Computed values

1. Hf2TiS6 (hafnium titanium sulfide) in #12, atomically thin sheet, 1-layer slab: rSCAN valence band maximum below the vacuum level 6.56 eV